Computed values

Formula	Symmetry	Case	Theory	Remark	Result
aqueous [As(OH)2(H2O)]⁺	-	trigonal pyramidal, singlet	ωB97M-V/SMD//B3LYP-D4 with 12 explicit outer waters	-	avg. total IAO charge on outer H₂O 0.33 e
ZnGaInO4	P2/m	pair made of an In vacancy and a Si substitutional on Ga, Ga and Zn ordered in rows, charge -1, spin 1/2, on the In site with 6 O at a mean 2.19 Å, about C1 symmetry, nucleus: O with 1 Zn at 2.02 Å and 2 In at 2.24 Å, with the most spin	DFT-HSE06	-	principal component of A(¹⁷O) with the smallest absolute value 82.2 MHz; ¹⁷O A-tensor eigenvalue of intermediate magnitude 82.9 MHz; ¹⁷O HFC principal value A_ii (greatest in magnitude) -316 MHz; core correction A_1c to the ¹⁷O Fermi-contact hyperfine coupling 115 MHz
Na adatom on free-standing monolayer 2H-WS2	-	-	r2SCAN+rVV10	depends on the cell's size; not checked against measurements	binding energy of the free neutral atom to the sheet (positive if bound) 1.18 eV
polar orthorhombic (Pca21) ZrO2 with Ca on 3.12% of the cation sites and compensating vacancies on 1.56% of the O sites	-	(111) film at -2% biaxial strain, one quasi-random Zr31CaO63 cell, uniform polarization reversal with the polar and spacer layers swapping roles	r2SCAN+rVV10	-	volume per cation at the transition state 33.69 Å^3; calculated bandgap (at the transition state) 4.05 eV
amorphous In-Ga-Zn-O (In:Ga:Zn = 3:2:1)	-	In atom (with a share of the trapped electrons; neighbours O at 2.13, 2.21 and 2.46 Å; nearest metal Ga at 2.89 Å; 3.28 Å from the defect) at interstitial H (charge -1; as a hydroxyl; nearest metals Ga at 2.4 Å, Zn at 2.6 Å, In at 2.7 Å, Ga at 2.8 Å and In at 2.9 Å)	LAK on r2SCAN geometries	such values missed their lab check, which had only other elements; a learned potential made the glass; it may ionize in a larger cell; metals trap two of the electrons, and in HSE06 such forms are almost never as stable as charge +1; the sign means little, as η is near 1	nuclear quadrupole interaction constant C_Q(¹¹⁵In) -305 MHz; η (EFG) 0.95
gas-phase dissociative ionization e⁻ + HfEt(NMe2)2 → HfEt(NMe2) + NMe2⁺ + 2 e⁻	-	-	ωB97M-V//ωB97X-D3(BJ)	not checked against measurements; the spin-orbit correction may lower a closed shell slightly too much; a ground state's spin is unsure; the ion is taken intact, though it has a lower isomer	thermochemical reaction threshold ΔE(0 K) 12.59 eV
clean silicon (100) surface with p(2×2) dimer buckling	-	band of the N-C stretch of CH3 bonded to N (mixed with the rock of CH3 bonded to N; N-C stretch of CH2 bonded to C and N; the higher in wavenumber of 2 such; one mode per cell) at the reacting site after the step Hf(NEtMe)4 → Hf(NEtMe)3* + NEtMe*, 1.2 nm² supercell	rev-vdW-DF2	the product may have lower forms	harmonic wavenumber 1144 cm⁻¹
Si at the (21-31) twin boundary in hcp Ru	-	one solute atom per 0.93 nm²	DFT-r2SCAN	not checked against measurements; the host has moments that may be an artifact	ΔE_seg,FS from substitutional bulk Ru, minimum-energy site on either fracture surface, negative if bound -1.88 eV